{"compound": "V_O near the interface of Al₂O₃ with cation-terminated In₀.₅Ga₀.₅As(001)", "system": "0.1 Å deep in In₀.₅Ga₀.₅As, from interface 1 at its cation-terminated top (001) face bordering Al₂O₃", "method": "HISS", "remark": "one site in one model; shallow levels aren't counted", "stable charge state q for EF anywhere in the In₀.₅Ga₀.₅As band gap [e]": 0.00}